DFT results

Compound  Space group  System  Functional  Result  lab value
rhombohedral Y2S3  No. 167  no spin  r2SCAN+rVV10  computed smallest direct band-gap energy Eg,dir 3.04 eV  Y2S3 (monoclinic, P21/m): band gap 2.58 eV
monoclinic Ca3Zn2O5  No. 11  -  r²SCAN  computed smallest direct band-gap energy Eg,dir 3.03 eV  -
rhombohedral LiSbN2  No. 166  -  HSE  computed smallest direct band-gap energy Eg,dir 3.72 eV  -
monoclinic La2GeTe4  No. 9  -  r2SCAN+rVV10  computed smallest direct band-gap energy Eg,dir 0.93 eV  -
YCrSbO6  Cc  -  r2SCAN+U  computed smallest direct band-gap energy Eg,dir 0.93 eV  -
Na2CdOF2  I4/mmm  -  HSE  computed smallest direct band-gap energy Eg,dir 3.78 eV; computed Eg (with SOC) 1.74 eV  -
monoclinic Ca2HfRuO6  No. 9  -  HSE  computed smallest direct band-gap energy Eg,dir 1.66 eV  -
monoclinic Pb2TiTcO6  No. 12  -  HSE  computed smallest direct band-gap energy Eg,dir 2.32 eV  -
monoclinic BaCrRuH6  No. 9  -  HSE  computed smallest direct band-gap energy Eg,dir 2.34 eV  -
cubic AgNbF6  No. 225  -  r²SCAN  computed smallest direct band-gap energy Eg,dir 3.05 eV  -
monoclinic BaFe2TiO6  No. 15  -  r2SCAN+U  computed smallest direct band-gap energy Eg,dir 2.63 eV  -
quartz-type BPO4  -  -  r2SCAN0  computed smallest direct band-gap energy Eg,dir 10.86 eV; D_calc 3.10 g/cm^3; formation energy ΔEcp relative to the most competing phases 26 meV atom⁻¹  density 3.069 g/cm³ (quartz type, X-ray density)